Task: estimate the PBEsol result for the (100) surface of TiMoSi2 [Pmn2_1, #31] (4.0 Å thick film) (remark: doubtful: it includes the strain energy of another functional's geometry).
Answer: surface energy per unit area 2.17 J/m^2

Task: estimate the PBEsol+SOC result for the (0001) surface of alpha-quartz GeO2 [P3_121, #152] (17.1 Å thick film).
Answer: surface energy per unit area 0.60 J/m^2

Q: What does PBEsol give for the (11-20) surface of MgZnSSe [R3m, #160] (6.0 Å thick film)?
A: The surface energy per unit area is 0.51 J/m^2.

Task: estimate the PBE result for the (010) surface of PtNiGe2 [P2_1/m, #11] (3.6 Å thick film) (remark: doubtful: it includes the strain energy of another functional's geometry).
Answer: surface energy per unit area 0.87 J/m^2